When monoclinic ClF6Li3 (Cm) is calculated with HSE06, the calculated bandgap is 5.74 eV.
When RbKCoH5 (Pmmm) is calculated with r2SCAN, the calculated bandgap is 0.95 eV.
We ran HSE06 on monoclinic OsSbSe (P21/c) and found that its calculated bandgap is 1.79 eV.
When tetragonal HfTa8 (I4/mmm) is calculated with r2SCAN, the calculated bandgap is 0.00 eV.
When rhombohedral Au3KRb2Sb2 (R-3m) is calculated with HSE06, the calculated bandgap is 1.55 eV.
We ran HSE06 on rhombohedral C2InKO6 (R-3) and found that its calculated bandgap is 5.39 eV.
When CuI (Cmcm) is calculated with HSE06, the calculated bandgap is 2.99 eV. Measurements on CuI (F-43m) find a band gap of 3.1 eV (approximate value).
When Hg3HfTe2F6 (P-3m1) is calculated with HSE06, the calculated bandgap is 3.31 eV.